{"formula": "Ga(CH3CH)(C2H5)2 + CH4 abstraction channel of the gas-phase Ga(C2H5)3 + CH3 reaction", "xc": "transition-state theory with Eckart tunneling on r2SCAN-D4//ωB97X-D3(BJ)", "log10 rate constant (cm3 molecule-1 s-1, 100 °C, high-P limit)": -15.2, "log10 rate constant (cm3 molecule-1 s-1, 200 °C, high-P limit)": -14.7, "log10 rate constant (cm3 molecule-1 s-1, 300 °C, high-P limit)": -14.3, "log10 rate constant (cm3 molecule-1 s-1, 400 °C, high-P limit)": -14.0}
{"formula": "the gas-phase addition MoOCl4 + HF → Mo(OH)Cl4F", "xc": "transition-state theory with Eckart tunneling on r2SCAN-D4//ωB97X-D3(BJ)", "remark": "not checked against measurements; may be far slower at low pressure", "log10 rate constant (cm3 molecule-1 s-1, 100 °C, high-P limit)": -24.0, "log10 rate constant (cm3 molecule-1 s-1, 200 °C, high-P limit)": -21.7, "log10 rate constant (cm3 molecule-1 s-1, 300 °C, high-P limit)": -20.2, "log10 rate constant (cm3 molecule-1 s-1, 400 °C, high-P limit)": -19.1}
{"formula": "the gas-phase protolysis Hf(CH3O)(OH)3 + H2O → Hf(OH)4 + CH3OH", "xc": "transition-state theory with Eckart tunneling on PBE0-D3(BJ)//ωB97X-D3(BJ)", "remark": "the same calculation in ωB97M-V missed its lab check on rates; overstated, as the saddle lies below the reactants", "log10 rate constant (cm3 molecule-1 s-1, 100 °C, high-P limit)": -13.2, "log10 rate constant (cm3 molecule-1 s-1, 200 °C, high-P limit)": -13.5, "log10 rate constant (cm3 molecule-1 s-1, 300 °C, high-P limit)": -13.5, "log10 rate constant (cm3 molecule-1 s-1, 400 °C, high-P limit)": -13.6}
{"formula": "homogeneous gas-phase protolytic reaction between HfI4 and CH3CH2OH producing Hf(CH3CH2O)I3 and HI", "xc": "transition-state theory with Eckart tunneling on ωB97M-V//ωB97X-D3(BJ)", "remark": "this method missed its lab check on rates", "log10 rate constant (cm3 molecule-1 s-1, 100 °C, high-P limit)": -13.8, "log10 rate constant (cm3 molecule-1 s-1, 200 °C, high-P limit)": -13.9, "log10 rate constant (cm3 molecule-1 s-1, 300 °C, high-P limit)": -13.9, "log10 rate constant (cm3 molecule-1 s-1, 400 °C, high-P limit)": -13.9}
{"formula": "homogeneous gas-phase protolytic reaction between Al(C2H5)(NH2)2 and NH3 producing Al(NH2)3 and C2H6", "xc": "transition-state theory with Eckart tunneling on PW6B95-D3(BJ)//ωB97X-D3(BJ)", "remark": "the same calculation in ωB97M-V missed its lab check on rates", "log10 rate constant (cm3 molecule-1 s-1, 100 °C, high-P limit)": -19.2, "log10 rate constant (cm3 molecule-1 s-1, 200 °C, high-P limit)": -18.1, "log10 rate constant (cm3 molecule-1 s-1, 300 °C, high-P limit)": -17.2, "log10 rate constant (cm3 molecule-1 s-1, 400 °C, high-P limit)": -16.5}
{"formula": "homogeneous gas-phase protolytic reaction between Rh(CH2CHCH2)3 and HBr producing Rh(CH2CHCH2)2Br and CH3CHCH2", "xc": "transition-state theory with Eckart tunneling on r2SCAN-D4//ωB97X-D3(BJ)", "remark": "the same calculation in ωB97M-V missed its lab check on rates", "log10 rate constant (cm3 molecule-1 s-1, 100 °C, high-P limit)": -14.6, "log10 rate constant (cm3 molecule-1 s-1, 200 °C, high-P limit)": -14.4, "log10 rate constant (cm3 molecule-1 s-1, 300 °C, high-P limit)": -14.3, "log10 rate constant (cm3 molecule-1 s-1, 400 °C, high-P limit)": -14.2}
{"formula": "gas-phase abstraction Ni(Me-amd)2 + OH → Ni(CH3NC(CH2)NCH3)(Me-amd) + H2O", "case": "Me-amd: N,N'-dimethylacetamidinate", "xc": "transition-state theory with Eckart tunneling on r2SCAN-D4//ωB97X-D3(BJ)", "remark": "not checked against measurements; overstated, as the saddle lies below the reactants", "log10 rate constant (cm3 molecule-1 s-1, 100 °C, high-P limit)": -9.3, "log10 rate constant (cm3 molecule-1 s-1, 200 °C, high-P limit)": -9.2, "log10 rate constant (cm3 molecule-1 s-1, 300 °C, high-P limit)": -9.2, "log10 rate constant (cm3 molecule-1 s-1, 400 °C, high-P limit)": -9.1}
{"formula": "gas-phase ligand exchange Al(CH3CH(CH3)O)(CH3)2 + GeH4 → AlH(CH3CH(CH3)O)(CH3) + GeH3CH3", "xc": "transition-state theory with Eckart tunneling on r2SCAN-D4//ωB97X-D3(BJ)", "remark": "not checked against measurements", "log10 rate constant (cm3 molecule-1 s-1, 100 °C, high-P limit)": -31.8, "log10 rate constant (cm3 molecule-1 s-1, 200 °C, high-P limit)": -28.2, "log10 rate constant (cm3 molecule-1 s-1, 300 °C, high-P limit)": -25.8, "log10 rate constant (cm3 molecule-1 s-1, 400 °C, high-P limit)": -24.1}